{"formula": "oxygen interstitial at the asymmetric Σ33 grain boundary (-2 -13 5)/(-3 -3 2) in body-centered cubic molybdenum, 33.6° misorientation", "case": "site no. 8 of 90 in order of increasing energy from a machine-learning potential, 0.72 solutes per nm²", "xc": "DFT (r2SCAN)", "nearest-neighbor O-Mo distance (shortest) [Å]": 2.03, "Bader-analysis charge state of the oxygen solute (negative = electrons gained) [e]": -1.25, "atomic volume of the O solute (Voronoi) [Å^3]": 11.5}